Calculated properties

Crystal  Space group  System  Theory  Result
cubic Au  #225  free-standing 0.99 nm diameter [111] nanowire, 31 atoms per repeat  r²SCAN  broken-bond fraction of the ideal bulk-truncated structure (bulk bonds ≤ 3.5 Å) 29 %; share of atoms with fewer nearest neighbours than in the bulk (ideal cut) 77 %
cubic IrAl  #221  free-standing 0.81 nm diameter [111] nanowire, 20 atoms per repeat, as Al10Ir10  r²SCAN  broken-bond fraction of the ideal bulk-truncated structure (bulk bonds ≤ 3.11 Å) 31 %; share of atoms with fewer nearest neighbours than in the bulk (ideal cut) 80 %
hexagonal Pd2Si  #189  free-standing 0.47 nm diameter [2-1-10] nanowire, 8 atoms per repeat, as Pd5Si3  r²SCAN  broken-bond fraction of the ideal bulk-truncated structure (bulk bonds ≤ 3.06 Å) 51 %; share of atoms with fewer nearest neighbours than in the bulk (ideal cut) 100 %
TiSi  Pnma  free-standing 0.42 nm diameter [100] nanowire, 6 atoms per repeat, as Ti3Si3  r²SCAN  broken-bond fraction of the ideal bulk-truncated structure (bulk bonds ≤ 3.08 Å) 58 %; share of atoms with fewer nearest neighbours than in the bulk (ideal cut) 100 %